Calculated properties

According to r²SCAN, the yttrium copper gold oxide Y₂CuAuO₄ in P6̄m2 has a frequency of the strongest IR mode of 333 cm⁻¹, a band strength A of the most intense IR absorption of 2649 km/mol, a total infrared intensity of 4759 km/mol and a highest polar LO phonon frequency of 729 cm⁻¹.
At the r2SCAN+rVV10 level, Cs₅As₂Br₁₂ in R3̄m shows a formation enthalpy of -1.31 eV/atom.
At the r²SCAN level, Pd7Se4 in P21212 (at 300 K) (remark: metallic, and in good metals electrons carry most of the heat; the lattice part leaves out scattering by electrons, so may be too high) shows a κe (Wiedemann–Franz, 300 K) of 7.9 W m⁻¹ K⁻¹, a κL,a of 1.2 W m⁻¹ K⁻¹, a lattice contribution to the b-axis thermal conductivity of 1.4 W m⁻¹ K⁻¹ and a c-axis lattice thermal conductivity of 1.7 W m⁻¹ K⁻¹.
According to r2SCAN+U, CoTeO₃ in Pnma (at 600 K) has a median mean free path of heat-carrying phonons of 7.7 nm, a median group velocity of heat-carrying phonons of 2.6 km s⁻¹ and a κ-weighted median phonon relaxation time of 2.5 ps.